First-principles data

Within r2SCAN meta-GGA, an interstitial O atom at the asymmetrical (3 -4 0)/(2 -11 10) boundary of a Σ75 (52.2°) bicrystal of CsCl-type NiAl (site ranked 100 of 141 from the most stable by a learned potential, 0.81 solute atoms per nm²) (remark: may depend on the cell's size) is found to have a shortest O-Al contact of 1.77 Å and a volume of the O solute's Voronoi cell of 8.6 Å3. An O interstitial in copper dialuminide (I4/mcm) (θ phase structure, 96-site supercell) was studied in r2SCAN meta-GGA, where its nearest O–Al separation equals 1.92 Å, its CN(O) equals 4, its V_rel equals 5.4 Å3, its lowest principal component of the defect's elastic dipole equals 0.9 eV, its second principal value P_2 of the elastic dipole tensor equals 5.5 eV and its max. elastic dipole eigenvalue P_max equals 5.5 eV.